V2HfTa2C5 (Immm), (010) surface, 8.8 Å film by DFT (PBEsol) → work function 3.8 eV
(100) ordered Sn0.25Si0.75 surface (P2/m), H-capped slab of thickness 17.1 Å by HSE06@PBE → calculated smallest direct gap 1.015 eV